According to r2SCAN+rVV10, monolayer GaSe on RhTe2 has a work of separation without relaxation of 0.257 J/m^2, an interlayer distance of 3.49 angstrom, a work function Φ of the contact of 5.20 eV and a vacuum level shift on adding the 2D layer of -0.409 eV.
According to r²SCAN, TlZr in contact with SiO2 (remark: a learned potential made the glass) has a metal gate effective work function of 3.90 eV, an electrode work function (WF) after interface cleavage of 3.88 eV and an ideal work of separation with unrelaxed surfaces of 0.333 J/m^2.
According to r2SCAN+rVV10, Fm-3m Al(111) on Fm-3m PbF2(111) (remark: this method failed a lab check: work of separation) has an ideal work of separation (W_sep) of 0.764 J/m^2.
At the r2SCAN+rVV10 level, Mo3V3Ge2 (R32) shows a computed energy gap of 0.00 eV.
At the r²SCAN level, Y5Al2Bi2 (Cmce) shows a compression modulus of 61 GPa.
According to r2SCAN+rVV10, a tetragonal Ba4As2O(001)/cubic Y2O3(110) junction has an ideal work of separation (W_sep) of 1.26 J/m^2, a shortest interfacial contact distance of 2.52 angstrom and an interface dipole (ID) of 0.713 eV.
In the lab, Au on Ga2O3 (β) shows a Schottky barrier for electrons of 1.97 eV (single crystal, (010) face, 300 K, inhomogeneous barrier, C-V). At the r2SCAN+rVV10 with HSE06 band edges level, Au(111) on Ga2O3(100) (β-gallia structure) shows an electron injection barrier of 1.09 eV.
According to r2SCAN+rVV10, R-3 Zn2SiO4(12-3-1) on R-3m Sb2Te3(0001), fit 2 has an ideal work of separation (W_sep) of 0.450 J/m^2, a shortest interfacial contact distance of 2.56 angstrom and an interface dipole (ID) of 1.04 eV.
According to r2SCAN+rVV10 with HSE06 band edges, Fm-3m K2SnCl6(100) on Fm-3m PbS(100), fit 3 has a valence-band edge of K2SnCl6 above that of PbS of -3.81 eV and a conduction-band edge of K2SnCl6 above that of PbS of -0.555 eV.
At the r2SCAN with hybrid band edges level, a Sc2O3/4H-SiC gate stack (remark: a learned potential made the glass) shows a valence band offset (barrier for holes from 4H-SiC into Sc2O3) of 2.29 eV.
According to r2SCAN+rVV10, a monoclinic As2Te3(201)/orthorhombic K2PtS2(011) junction, fit 2 has an ideal work of separation (W_sep) of 0.262 J/m^2, a shortest interfacial contact distance of 3.29 angstrom and an interface dipole (ID) of 1.08 eV.
At the r2SCAN+rVV10 with HSE06 band edges level, the tetragonal Bi2O2Se(112)/rhombohedral YOF(0001) interface, fit 2 shows a valence-band edge of Bi2O2Se above that of YOF of 2.34 eV and a conduction-band edge of Bi2O2Se above that of YOF of -3.38 eV.